DFT results

When GaAl₂PSb₂ in P3m1 is calculated with r²SCAN+SOC, the theoretical energy gap between occupied and unoccupied states is 0.000 eV. When Bi substituting for Ge in CdSnGeO4 in Pmc21 (1 in 4) is calculated with r2SCAN (remark: doubtful: it includes the strain energy of another functional's geometry), the substitution energy is 0.56 eV. When an ordered In₀.₂₅Al₀.₇₅P₀.₇₅As₀.₂₅(010) slab in Cm (4.0 Å thick) is calculated with N12-SX, the theoretical energy band gap is 2.86 eV. When a CdSnBi₂(110) slab in I-42d (4.7 Å thick) is calculated with PBEsol, the ionisation energy is 4.62 eV. We ran LDA on a LaYBi(100) slab in P4/nmm (4.6 Å thick) and found that its work function is 3.08 eV. When As-site Mo (MoAs) in BaMg₂As₂O₈ in R-3 (site fraction 1/8) is calculated with r2SCAN, the cell length a is 5.032 Å, the lattice constant c is 23.27 Å, the average of the 4 shortest interatomic distances from the doping site is 1.834 Å and the change in average atomic volume is 0.531 %. When In substituting for Ga (site 2 of 2) in CaGa4O7 in C2/c (1 in 8) is calculated with r²SCAN+D3(BJ) (remark: doubtful: it includes the strain energy of another functional's geometry), the substitution energy is 1.42 eV. We ran r²SCAN-L on TiNb2WAl12 in Cmm2 and found that its DOS near EF (about ±0.4 eV) is 0.207 states/eV per atom. When Hf₃Rh₂CuGaAl₂ in Amm2 is calculated with r2SCAN, the DOS near EF (about ±0.2 eV) is 0.233 states/eV per atom. When a BaSrAgBi(110) slab in F-43m (5.7 Å thick) is calculated with HSEsol (remark: doubtful), the theoretical minimum vertical band gap is 0.836 eV. We ran r2SCAN on the (110) surface of ScHfCo2 in P4/mmm (8.8 Å film) and found that its DOS near EF (about ±0.2 eV) is 0.588 states/eV per atom, its spin polarization around the Fermi energy is -5.37 % and its highest spin magnetic moment among all atomic sites is 1.320 μ_B. When a Hf₃Ru₂Ni(110) slab in P4/mmm (4.5 Å thick) is calculated with HSE06, the DOS near EF (about ±0.2 eV) is 0.496 states/eV per atom. We ran HSE06 on a MgYAuAg(110) slab in F-43m (4.9 Å thick) and found that its DOS near EF (about ±0.2 eV) is 0.779 states/eV per atom. When Ru-site Pd (PdRu) in Ta₂RuCo₅ in Cmmm (site fraction 1/4) is calculated with HSE06, the DOS near EF (about ±0.4 eV) is 0.326 states/eV per atom. We ran HISS on a neutral Au-on-Ga antisite (AuGa) (site 2 of 3) in Ca₄AuGa₃ in Pmm2 (cell size N_atoms = 32) and found that its DOS near EF (about ±0.4 eV) is 0.531 states/eV per atom. When a MgTiAu₄(010) slab in Cmmm (4.3 Å thick) is calculated with r2SCAN, the DOS near EF (about ±0.2 eV) is 1.072 states/eV per atom.